[r²SCAN+rVV10] AgTaNbS4 (P3m1): magnetic moment per atom = 0.0 μ_B/atom
[r²SCAN+rVV10] RbW2SbO8 (P2/c, monoclinic): magnetic moment per atom = 0.0 μ_B/atom